First-principles data

Q: What does SevenNet-l3i5 (machine-learned potential) give for YZr2Ni9 [R-3m]?
A: The shear modulus (Hill average) is 55.57 GPa, the Young's modulus (Hill average) is 150.3 GPa, the elastic constant C11 is 249.2 GPa, the elastic constant C12 is 135.4 GPa, the elastic constant C13 is 124.2 GPa and the elastic constant C33 is 261.0 GPa.

Q: What does PBEsol+DMFT give for the Te_Br defect in H₄MnO₂Br₂ [C2/m, No. 12] (1/8 substitution) (remark: not the ground state)?
A: The largest lasting moment of a d shell in the paramagnet is 4.861 μB and the largest instantaneous moment of a d shell is 4.875 μB.